tetragonal perovskite barium metatitanate; rSCAN (remark: doubtful: it includes the strain energy of another functional's geometry); energy relative to the Amm2 structure: 1.11 meV/atom